First-principles data

Bi2Sb2Te3 [R-3m] by r2SCAN+rVV10 => states at the Fermi level per eV per atom of its element (Bi 6s) 0.002, states at the Fermi level per eV per atom of its element (Bi 6p) 0.016, states at the Fermi level per eV per atom of its element (Sb 5s) 0.001, states at the Fermi level per eV per atom of its element (Sb 5p) 0.062, states at the Fermi level per eV per atom of its element (Te 5s) 0.005, states at the Fermi level per eV per atom of its element (Te 5p) 0.020
MgAgZn$_2$ [P4mm] by r2SCAN => states at the Fermi level per eV per atom of its element (Ag 4d) 0.023, states at the Fermi level per eV per atom of its element (Zn 3d) 0.004
Y4GaPTe2 [P2/m] by r2SCAN+rVV10 => states at the Fermi level per eV per atom of its element (Y 4d) 0.31, states at the Fermi level per eV per atom of its element (Ga 4s) 0.002, states at the Fermi level per eV per atom of its element (Ga 4p) 0.39, states at the Fermi level per eV per atom of its element (P 3p) 0.034, states at the Fermi level per eV per atom of its element (Te 5s) 0.001, states at the Fermi level per eV per atom of its element (Te 5p) 0.061
LaCuSn3 [Cmmm] by r2SCAN => states at the Fermi level per eV per atom of its element (La 5d) 0.42, states at the Fermi level per eV per atom of its element (La 4f) 0.16, states at the Fermi level per eV per atom of its element (Cu 3d) 0.081, states at the Fermi level per eV per atom of its element (Sn 5s) 0.072, states at the Fermi level per eV per atom of its element (Sn 5p) 0.25
Mg3InBi [P-1] by r2SCAN+rVV10 => states at the Fermi level per eV per atom of its element (In 5s) 0.090, states at the Fermi level per eV per atom of its element (In 5p) 0.58, states at the Fermi level per eV per atom of its element (Bi 6s) 0.031, states at the Fermi level per eV per atom of its element (Bi 6p) 0.41
SrMgRh [Pnma] by r2SCAN => states at the Fermi level per eV per atom of its element (Sr 4d) 0.43, states at the Fermi level per eV per atom of its element (Rh 4d) 0.36
Ca$_3$PtAu [P2$_1$/c] by r2SCAN => states at the Fermi level per eV per atom of its element (Ca 3d) 0.39, states at the Fermi level per eV per atom of its element (Pt 5d) 0.099, states at the Fermi level per eV per atom of its element (Au 5d) 0.031
Zr$_6$Rh$_5$Ir [Immm] by r2SCAN => states at the Fermi level per eV per atom of its element (Zr 4d) 0.81, states at the Fermi level per eV per atom of its element (Rh 4d) 0.58, states at the Fermi level per eV per atom of its element (Ir 5d) 0.51